## SrV2Sb2 (I4/mmm)
r²SCAN results
E_form: -0.49 eV/atom